Calculated properties

r2SCAN+SOC run on (001)-oriented Ba2Ag2S2Se surface [#12], 5.9 Å film finished: electron affinity χ = 2.38 eV
SCAN+rVV10 run on Hf5Co2Au [I4/mcm], neutral Hf interstitial, 32-atom cell finished: density of states within about 0.4 eV of the Fermi energy = 0.834 states/eV per atom
PBEsol run on (110)-oriented Mo8Cr surface [#139], 13.1 Å film finished: density of states within about 0.2 eV of the Fermi energy = 0.781 states/eV per atom
PBEsol run on beta-niobium hemicarbide, Mn_Nb defect, 1 in 18 finished: density of states within about 0.4 eV of the Fermi energy = 0.489 states/eV per atom, spin polarization near E_F = 1.18 %, net spin magnetization integrated over the cell = 0.791 μ_B, largest atomic spin magnetic moment = 1.059 μ_B
r2SCAN+D3(BJ) run on TiNbPdZn [#99], Pd_Nb⁰ defect, 32-atom cell (remark: doubtful: the average over energy may be far from the value at the Fermi level itself, and can even change the other way) finished: density of states within about 0.4 eV of the Fermi energy = 0.725 states/eV per atom
HSE06 run on Co8NiAg [#156] finished: density of states within about 0.4 eV of the Fermi energy = 0.224 states/eV per atom, spin polarization near E_F = -4.88 %, largest atomic spin magnetic moment = 2.262 μ_B
rev-vdW-DF2 run on mercury(II) selenide (HgSe) [#62], 2D sheet, 1 layer finished: conduction-band effective mass = 0.36 m_e
LDA run on (100)-oriented MnCoZn2 surface [#139], 3.6 Å film finished: net spin moment = 1.20 μB per atom
HSE06 run on (10-10)-oriented SrAgCu2Sb2 surface [#164], 11.4 Å film (remark: doubtful: it includes the strain energy of another functional's geometry) finished: surface energy = 0.73 J m⁻²
PBEsol run on (0001)-oriented MgCrO3 surface [#148], 9.1 Å film finished: net spin moment = 0.40 μB per atom
LDA run on Na2PtI6 [#148], 2D sheet, 2 layers finished: computed E_g (direct) = 1.252 eV
HSEsol run on MnNi2Al3, (110) film, about 8 Å thick, with Ga for the outermost Al finished: density of states within about 0.2 eV of the Fermi energy = 0.277 states/eV per atom, spin polarization near E_F = 0.04 %, largest atomic spin magnetic moment = 3.952 μ_B
optB88-vdW run on Hf2InTe4 [#10] finished: density of states within about 0.4 eV of the Fermi energy = 0.451 states/eV per atom
r2SCAN run on (110)-oriented chalcopyrite GaAlAs2 surface [#122], 6.0 Å film finished: surface energy = 0.84 J m⁻²
HISS run on AgCu2MnSe4 [#121], Cd_Ag defect, 1 in 4 finished: net spin magnetization integrated over the cell = 9 μ_B, largest atomic spin magnetic moment = 3.997 μ_B
BEEF-vdW run on orthorhombic perovskite scandium orthoaluminate finished: computed largest spacing between adjacent energy levels near the Fermi level = 4.674 eV, computed occupied-unoccupied gap = 4.674 eV